When Li4UO5 (space group I4/m) (+2.25% biaxial strain in the (001) plane, other dimensions held) is calculated with r2SCAN (remark: without LO-TO splitting), the highest zone-center phonon is 706 cm-1.
We ran SevenNet-0 (machine-learned potential) on Cr4WC4N (space group R-3m) (remark: without LO-TO splitting) and found that its highest zone-center phonon is 604 cm-1.
When Zr2V6SiGe3 (space group C2) is calculated with MACE-MPA-0 (machine-learned potential) (remark: without LO-TO splitting), the highest zone-center phonon is 321 cm-1.
We ran GFN1-xTB (tight binding) on WMoS2Se2 (space group P-6m2) (remark: doubtful: it relaxed to a cell whose proportions differ from the given one's by over 8%; without LO-TO splitting) and found that its highest zone-center phonon is 398 cm-1.
When Ta2MoFe (space group Fm-3m) is calculated with PBEsol (remark: without LO-TO splitting), the highest zone-center phonon is 262 cm-1.
When barium aluminum tantalate (space group Fm-3m) is calculated with PBEsol (remark: without LO-TO splitting), the highest zone-center phonon is 782 cm-1.
When BaNi2Si (space group P63/mmc) is calculated with r2SCAN (remark: without LO-TO splitting), the highest zone-center phonon is 357 cm-1.
We ran PET-OMat-S (machine-learned potential) on In3GaP4 (space group Amm2) (+1.5% biaxial strain in the (001) plane) (remark: without LO-TO splitting) and found that its highest zone-center phonon is 318 cm-1.
When ZrFeGa5 (space group P4/mmm) is calculated with PET-OMat-S (machine-learned potential) (remark: without LO-TO splitting), the highest zone-center phonon is 288 cm-1.
We ran EAM (force field) on NiCu3Al (space group I4mm) (remark: doubtful: it relaxed to a cell whose proportions differ from the given one's by over 8%; without LO-TO splitting) and found that its highest zone-center phonon is 267 cm-1.
When Au3TeO3F3 (space group R3) is calculated with HSE06 (remark: without LO-TO splitting), the highest zone-center phonon is 678 cm-1.
When Al3NiCu2 (space group P4mm) is calculated with PET-OMat-S (machine-learned potential) (remark: without LO-TO splitting), the highest zone-center phonon is 387 cm-1.
We ran PBEsol on Sr4Te3S (space group Pm-3m) (+2% uniaxial strain along [001]) (remark: without LO-TO splitting) and found that its highest zone-center phonon is 150 cm-1.
We ran PBEsol on Au4MnGa (space group Cmmm) (remark: without LO-TO splitting) and found that its highest zone-center phonon is 212 cm-1.
When C2H16Ga9N (space group P21) is calculated with PET-OMat-S+D3(BJ) (machine-learned potential) (remark: without LO-TO splitting), the highest zone-center phonon is 3023 cm-1.
We ran MACE-MPA-0 (machine-learned potential) on BaOsPtO6 (space group P-31c) (remark: without LO-TO splitting) and found that its highest zone-center phonon is 628 cm-1.
We ran r2SCAN on Co2Pd3Ni3 (space group Pmmm) (remark: without LO-TO splitting) and found that its highest zone-center phonon is 254 cm-1.
When CaMnF6 (space group P312) is calculated with PBEsol (remark: without LO-TO splitting), the highest zone-center phonon is 614 cm-1.
We ran PET-MAD-S 1.6 (machine-learned potential) on Ta3Zn (space group Pm-3n) (remark: without LO-TO splitting) and found that its highest zone-center phonon is 230 cm-1.
When Bi6In2N (space group Fm-3m) is calculated with r2SCAN (remark: without LO-TO splitting), the highest zone-center phonon is 103 cm-1.
When Ga4AlAs5 (space group I-4) ((001) biaxial strain, ε = +1%) is calculated with r2SCAN (remark: without LO-TO splitting), the highest zone-center phonon is 348 cm-1.
We ran HSE06+D3 on C4H12Br4CuN2 (space group C2/c) (P = 6 GPa) (remark: without LO-TO splitting) and found that its highest zone-center phonon is 3294 cm-1.
When Hg3S2Te (space group P63mc) is calculated with Stillinger-Weber (force field) (remark: without LO-TO splitting), the highest zone-center phonon is 338 cm-1.
We ran EAM (force field) on TaMoCo10 (space group R-3) (remark: without LO-TO splitting) and found that its highest zone-center phonon is 298 cm-1.